DFT results

Within r2SCAN meta-GGA, an In atom (bonded to 6 O; to 5 O without the defect; 2.59 Å from the defect) at an O vacancy (charge +2; the missing O was bonded to 2 In and 2 Zn; nearest metals Zn at 2.3 Å, In at 2.4 Å, Zn at 2.5 Å, In at 2.6 Å and Zn at 3.0 Å) in amorphous In-Ga-Zn oxide (In:Ga:Zn = 5:1:6) (remark: not checked against measurements; a learned potential made the glass; without the cell's charged background, about 0.2 eV higher per unit of positive charge; with the core hole its sign may differ) is found to have a ΔEB(In 1s, initial state) with respect to the pristine-film In average of 0.58 eV and an In 1s BE shift (initial state only, same atom, defective minus pristine) of 0.39 eV.
The Al PKA in Al2O3 (corundum structure, PKA coordinated by 6 O, 190-atom supercell at 0 K, recoil direction [1 -0.12 -0.88 -0.05], 38° from the direction to a bonded neighbor, impact parameter 0.8 Å with the Al atom 2.7 Å ahead, single trajectory, PKA energy 81 eV) was studied in r2SCAN molecular dynamics, where its ΔE_pot at 3.28 fs (relative to the pristine crystal) equals 8.79 eV, its ΔE_pot at 4.72 fs (relative to the pristine crystal) equals 16.48 eV, its ΔE_pot at 7.32 fs (relative to the pristine crystal) equals 25.35 eV, its ΔE_pot at 10.95 fs (relative to the pristine crystal) equals 36.43 eV, its ΔE_pot at 16.36 fs (relative to the pristine crystal) equals 24.56 eV and its ΔE_pot at 24.12 fs (relative to the pristine crystal) equals 40.85 eV.